Calculated properties

Cu$_{3}$Cs$_{4}$F$_{10}$ [C2, monoclinic] by HSE06 hybrid DFT → ε$_{inf}$ 2.32, refractive index (RI) 1.52, Δn 0.027, sub-bandgap reflectance 0.043, high-frequency polarizability α$_{∞}$ 22.8 Å³ per formula unit
Fe$_{4}$Y$_{2}$Ba$_{6}$O$_{15}$ [P2/c, monoclinic] by HSE06 hybrid DFT → ε$_{inf}$ 3.88, refractive index (RI) 1.97, Δn 0.038, sub-bandgap reflectance 0.106, high-frequency polarizability α$_{∞}$ 52.0 Å³ per formula unit
Al$_{10}$Si$_{2}$O$_{19}$ [Pm, monoclinic] by r2SCAN meta-GGA → ε$_{inf}$ 2.64, ionic part of the relative permittivity 3.59, refractive index (RI) 1.62, Δn 0.039, sub-bandgap reflectance 0.056, high-frequency polarizability α$_{∞}$ 29.2 Å³ per formula unit
NiBa$_{4}$SbO$_{8}$ [Cmmm, orthorhombic] by HSE06 hybrid DFT → ε$_{inf}$ 4.62, refractive index (RI) 2.15, Δn 0.265, sub-bandgap reflectance 0.133, high-frequency polarizability α$_{∞}$ 28.5 Å³ per formula unit